Calculated properties

## bare Si(001) slab with 2×1 surface periodicity, reaction GeH3SiH3(g) → GeH2SiH3* + H* (dissociative adsorption) at the two atoms of one dimer (bare Si and bare Si), cell area 2.36 nm²
transition-state theory on r2SCAN+rVV10 results
remark: this method missed its lab check on barriers
log10 of the rate of crossing the barrier in s⁻¹ (from the gas at 1 Torr, per free site, 400 °C): 4.4
log10 of the rate of crossing the barrier in s⁻¹ (from the gas at 1 Torr, per free site, 600 °C): 3.7
log10 of the rate of crossing the barrier in s⁻¹ (from the gas at 1 Torr, per free site, 800 °C): 3.4
log10 of the rate of crossing the barrier in s⁻¹ (from the gas at 1 Torr, per free site, 1000 °C): 3.2
log10 of the rate constant of crossing the barrier in s⁻¹ (from the adsorbed state, 400 °C): 10.5
log10 of the rate constant of crossing the barrier in s⁻¹ (from the adsorbed state, 600 °C): 11.0

## OH-terminated SiO2(101) (α-cristobalite, single silanols, 4.9 OH nm⁻²), etch step (*O)GeF3 + H2O(g) → *OH + GeF3(OH)(g) (H2O breaking the last Ge-O back bond; once the site has reacted with 2 HF; Ge in place of the reacting Si atom; the site also has a dative bond to *OH), cell area 1.63 nm²
transition-state theory on HSE06-D3(BJ)//r2SCAN+rVV10 results
remark: r2SCAN+rVV10 missed its lab check on barriers; the products lie above the transition state
log10 of the rate of crossing the barrier in s⁻¹ (from the gas at 1 Torr, per free site, 250 °C): -1.5
log10 of the rate of crossing the barrier in s⁻¹ (from the gas at 1 Torr, per free site, 600 °C): -0.3
log10 of the rate constant of crossing the barrier in s⁻¹ (from the adsorbed state, 25 °C): -3.6
log10 of the rate constant of crossing the barrier in s⁻¹ (from the adsorbed state, 250 °C): 3.6
log10 of the rate constant of crossing the barrier in s⁻¹ (from the adsorbed state, 600 °C): 7.5